crystal & symmetry & system & functional & remark & result \\
\hline
ordered AlSb$_{0.25}$As$_{0.75}$ & P$\bar{4}$3m & - & DFT-PBE & - & computed energy gap 0.76 eV \\
MoS$_{4}$Sn & P2/m & - & rev-vdW-DF2 & - & electronic DOS in a window of about ±0.2 eV centered on the Fermi energy 0.395 states/eV per atom \\
O$_{6}$Sr$_{2}$WZn & P2$_{1}$/c & +1.5% uniaxial strain along [010], other dimensions held & DFT-PBEsol & doubtful & direction-averaged hole mass m$_{h}$ (harmonic mean) 0.892 m0 \\
Cd$_{2}$MgS$_{4}$Zn & P3m1 & - & DFT-PBEsol & - & average volume per atom 22.8 Å3/atom \\